{"formula": "bare, unpassivated (110) RuAl", "case": "Co atom (bonded to 4 C and Co, and to Ru and Al of the surface) of intact adsorbed dicobalt hexacarbonyl tert-butylacetylene, coverage 1.00 per nm²", "xc": "PBEsol ΔSCF on r2SCAN+rVV10 geometries", "remark": "its lab check passed, but had no case like this; partly dissociated, with a bond stretched by over 18%; its calibration, in a metal, may not carry over; at best metastable, as a reacted form is lower; less sure for a transition metal in a compound", "EB(Co 2p3/2) (EF = 0, calibrated to one experimental line) [eV]": 778.72}
{"formula": "reaction Ni(EtCp)2* → Ni(cyclo[C(CHCH3)CHCHCHCH])(EtCp)* + H* on Ni/Si-terminated NiSi(010) (axes b < a < c)", "xc": "harmonic transition-state theory on optB88-vdW//rev-vdW-DF2", "remark": "the same calculation in rev-vdW-DF2 missed its lab check on barriers", "log10 of the forward rate constant in s⁻¹ at 200 °C": 5.8, "log10 of the forward rate constant in s⁻¹ at 300 °C": 7.1, "log10 of the forward rate constant in s⁻¹ at 400 °C": 7.9, "log10 γ at 300 °C, γ = reaction probability per gas-surface collision": 0.0}
{"formula": "zinc-blende indium monophosphide", "sg": "F-43m", "case": "(Be_In + V_P) complex, charge 0, Cs symmetry, local vibrational mode: the 2nd highest of 9", "xc": "HSE06 at r2SCAN's lattice", "harmonic frequency calculated in the 64-atom host supercell with one k-point [1/cm]": 559}
{"formula": "bare (0001) surface of α-Al2O3", "case": "N atom (bonded to 2 C and Ta; one of 3 alike) of intact adsorbed Ta(NMe2)5, coverage 0.73 per nm²", "xc": "r2SCAN on r2SCAN+rVV10 geometries", "remark": "partly dissociated, with a bond stretched by over 18%; at best metastable, as a reacted form is lower", "Bader effective charge of nitrogen in the ground state [e]": -1.26, "final-state partial charge on N from Bader analysis, including the charge of the core hole [e]": -1.19, "increase in the adsorbate's Bader electron population with the core hole (an overestimate of the charge transfer)": 0.10, "range of initial-state N 1s core-level shifts among like atoms (max − min) [eV]": 0.23}
{"formula": "hydroxylated monoclinic ZrO2(-111) surface (4.5 bridging OH/nm²)", "case": "Al atom (bonded to O and 2 C, and to O of the surface) of intact adsorbed AlMe2(OiPr), coverage 0.75 per nm²", "xc": "r2SCAN on r2SCAN+rVV10 geometries", "remark": "a bond of the surface opens", "Bader effective charge of aluminum in the ground state [e]": 2.39, "final-state partial charge on Al from Bader analysis, including the charge of the core hole [e]": 2.61, "increase in the adsorbate's Bader electron population with the core hole (an overestimate of the charge transfer)": 0.22}
{"formula": "amorphous indium-zinc oxide (2:1 In:Zn)", "case": "O atom (bonded to 1 In and 2 Zn at 1.91 to 2.08 Å), defect-free, quenched sample 8", "xc": "LAK on r2SCAN geometries", "remark": "such values missed their lab check; a learned potential made the glass", "NQCC C_Q for ¹⁷O [MHz]": 4.91}
{"formula": "AlOs", "sg": "Pm-3m", "case": "unsupported (111) film with a thickness of 1.12 nm, made, 13 atomic layers, both faces Al-terminated", "xc": "RPBE on rescaled r2SCAN geometries", "remark": "this method missed its lab check on elements' work functions", "electron work function [eV]": 4.64}
{"formula": "single interstitial Ag atom in a-ZrSiO4", "case": "charge +1, Fermi level at mid-gap, mean over cells' lowest sites", "xc": "r2SCAN+rVV10 on r2SCAN geometries", "remark": "not checked against measurements; a learned potential made the glass", "insertion energy relative to bulk Ag [eV]": 0.29, "solution energy relative to a free silver atom [eV]": -2.89}
{"formula": "gas-phase protolysis MoCp2Cl2 + HCl → MoCpCl3 + CpH", "xc": "ωB97X-D3(BJ)", "ΔSr(T = 298 K, P = 1 bar) [J/(mol K)]": 60.1, "ZPE correction to ΔH_rxn [kJ mol⁻¹]": 1.2}
{"formula": "SiMe3(NMe2) adsorbed on a free monolayer of MoSe2", "case": "coverage 0.66 per nm², intact", "xc": "r2SCAN+rVV10", "surface deformation energy [eV]": 0.00, "energy cost of distorting the adsorbate from its free geometry to its adsorbed geometry [eV]": 0.01, "interaction energy (E_int) of the distorted fragments, adsorbate and surface [eV]": -0.55, "nonlocal dispersion contribution to the adsorption energy [eV]": -0.41}
{"formula": "diamond cubic Si", "sg": "Fd-3m", "case": "N on Si's site next to interstitial O, net spin 1 μB at charge 0 and 0 μB at charge -1", "xc": "HISS", "remark": "such values missed their lab check", "emission FWHM at 0 K for hole capture in charge state -1 [eV]": 0.22}
{"formula": "bare, unpassivated (110) NiAl", "case": "O atom (bonded to W, and to Al of the surface) of intact adsorbed WOCl4, coverage 1.08 per nm²", "xc": "r2SCAN+rVV10", "remark": "partly dissociated, with a bond stretched by over 18%", "d(O–W) [Å]": 1.76, "distance from adsorbate O to the bonded surface Al atom [Å]": 1.92, "vertical distance above the highest heavy atom of the adsorbate-free surface [Å]": 2.0}